compound & case & method & shortest O_ads–Hf_surf bond distance [Å] & shortest H-bond donated by the adsorbate (O–H···O, H···acceptor distance) [Å] & maximum change in O–H bond length upon adsorption [Å] \\
\hline
H$_2$O on hydroxylated monoclinic HfO$_2$(001) with 7.6 bridging OH per nm² & intact molecule, surface coverage 0.95 nm^-2 & r2SCAN+rVV10 & 2.34 & 2.16 & 0.016 \\